DFT results

| compound | space group | system | functional | density of electronic states g(E) within roughly 0.4 eV on either side of the Fermi level [states/eV per atom] |
|---|---|---|---|---|
| V3Al | P4/mmm | Ti substituting for V (9-fold site), 1 in 24 | r²SCAN | 0.793 |
| monoclinic Hf<sub>2</sub>Ti<sub>2</sub>Se<sub>5</sub>Te<sub>3</sub> | Pm | - | rVV10 | 0.411 |